## Cu$_8$O$_3$Ti$_6$(2$\bar{1}$$\bar{1}$2) in No. 147
r2SCAN meta-GGA results
surface formation energy: 1.49 J/m^2

## AlFe$_2$Si(3 3 1) in No. 225
r2SCAN meta-GGA results
surface formation energy: 1.96 J/m^2

## Ga$_2$GeZr(0 1 0) in No. 63
r2SCAN meta-GGA results
surface formation energy: 1.03 J/m^2

## BeN$_4$Si$_2$Zn(1 1 2) in No. 82
r2SCAN meta-GGA results
remark: may be polar
surface formation energy: 3.01 J/m^2

## Mg13In4Al12 in I-43m, (110) surface
r2SCAN meta-GGA results
surface formation energy: 0.66 J/m^2

## Ba$_2$HgSe$_2$(0 0 1) in No. 63
r2SCAN meta-GGA results
surface formation energy: 0.12 J/m^2

## Os$_3$Th$_4$(1 0 0) in No. 220
r2SCAN meta-GGA results
remark: perhaps lowered by a distortion
surface formation energy: 1.31 J/m^2

## Mg$_3$MoO$_6$(21$\bar{3}$4) in No. 148
r2SCAN meta-GGA results
surface formation energy: 1.20 J/m^2